scandium iron germanide (ScFe6Ge6) in #191 by r²SCAN → Sc 3d PDOS at EF (states/eV/Sc atom) 0.91, Fe 3d PDOS at EF (states/eV/Fe atom) 0.51, Ge 4s PDOS at EF (states/eV/Ge atom) 0.036, Ge 4p PDOS at EF (states/eV/Ge atom) 0.16
intermetallic CaIrZnIn in #36 by r²SCAN → Ca 3d PDOS at EF (states/eV/Ca atom) 0.36, Ir 5d PDOS at EF (states/eV/Ir atom) 0.59, Zn 3d PDOS at EF (states/eV/Zn atom) 0.014, In 5s PDOS at EF (states/eV/In atom) 0.060, In 5p PDOS at EF (states/eV/In atom) 0.75
lanthanum rhodium indium germanide (La7Rh5In6Ge3) in #174 by r²SCAN → Ge 4p PDOS at EF (states/eV/Ge atom) 0.61
intermetallic Sc2AuAl in #123 by r²SCAN → Sc 3d PDOS at EF (states/eV/Sc atom) 0.68, Au 5d PDOS at EF (states/eV/Au atom) 0.11, Al 3p PDOS at EF (states/eV/Al atom) 0.25
iron cobalt silicide (FeCoSi2) in #8 by r²SCAN → Fe 3d PDOS at EF (states/eV/Fe atom) 0.84, Co 3d PDOS at EF (states/eV/Co atom) 0.48, Si 3p PDOS at EF (states/eV/Si atom) 0.074
NiPdZn4 in C2/m by r²SCAN → Ni 3d PDOS at EF (states/eV/Ni atom) 0.48, Pd 4d PDOS at EF (states/eV/Pd atom) 0.16, Zn 3d PDOS at EF (states/eV/Zn atom) 0.007
intermetallic V6CoGa in #200 by r²SCAN → V 3d PDOS at EF (states/eV/V atom) 1.28, Co 3d PDOS at EF (states/eV/Co atom) 0.66, Ga 4s PDOS at EF (states/eV/Ga atom) 0.031, Ga 4p PDOS at EF (states/eV/Ga atom) 0.15
tantalum iridium sulfide (Ta2IrS6) in #12 by r2SCAN+rVV10 → Ir 5d PDOS at EF (states/eV/Ir atom) 0.059, Ta 5d PDOS at EF (states/eV/Ta atom) 0.39, S 3p PDOS at EF (states/eV/S atom) 0.060
intermetallic V6AuSn in #38 by r²SCAN → V 3d PDOS at EF (states/eV/V atom) 0.69, Au 5d PDOS at EF (states/eV/Au atom) 0.12, Sn 5s PDOS at EF (states/eV/Sn atom) 0.013, Sn 5p PDOS at EF (states/eV/Sn atom) 0.093
intermetallic Co2AuAl3 in #123 by r²SCAN → Co 3d PDOS at EF (states/eV/Co atom) 0.31, Au 5d PDOS at EF (states/eV/Au atom) 0.068, Al 3p PDOS at EF (states/eV/Al atom) 0.16
intermetallic Co2AgZn3 in #65 by r²SCAN → Co 3d PDOS at EF (states/eV/Co atom) 0.28, Ag 4d PDOS at EF (states/eV/Ag atom) 0.034, Zn 3d PDOS at EF (states/eV/Zn atom) 0.006
PdSe2 in Pnnm by r²SCAN → Pd 4d PDOS at EF (states/eV/Pd atom) 0.65, Se 4p PDOS at EF (states/eV/Se atom) 0.49
Sc3Fe2Sn4 in C2/m by r²SCAN → Sc 3d PDOS at EF (states/eV/Sc atom) 0.59, Fe 3d PDOS at EF (states/eV/Fe atom) 0.59, Sn 5s PDOS at EF (states/eV/Sn atom) 0.012, Sn 5p PDOS at EF (states/eV/Sn atom) 0.20
Sr3Bi5 in Fdd2 by r2SCAN+rVV10 → Sr 4d PDOS at EF (states/eV/Sr atom) 0.26, Bi 6s PDOS at EF (states/eV/Bi atom) 0.052, Bi 6p PDOS at EF (states/eV/Bi atom) 0.55
intermetallic FePd2 in #71 by r²SCAN → Fe 3d PDOS at EF (states/eV/Fe atom) 0.60, Pd 4d PDOS at EF (states/eV/Pd atom) 0.24
scandium rhodium arsenide (ScRhAs) in #62 by r²SCAN → Sc 3d PDOS at EF (states/eV/Sc atom) 0.70, Rh 4d PDOS at EF (states/eV/Rh atom) 0.98, As 4s PDOS at EF (states/eV/As atom) 0.013, As 4p PDOS at EF (states/eV/As atom) 0.41